When Zn4Se3Te (space group No. 25) is calculated with SOGGA11-X, the calculated minimum direct energy gap is 3.929 eV.